| crystal | space group | method | shear modulus [GPa] | Young's modulus E [GPa] | Poisson's ratio (μ) | D_calc [g/cm³] | bulk modulus −V(∂P/∂V) [GPa] | universal elastic anisotropy index |
|---|---|---|---|---|---|---|---|---|
| Rh₅Nb₄As₅ | I4̄ | r²SCAN | 54.2 | 146 | 0.35 | 8.10 | 162 | 0.44 |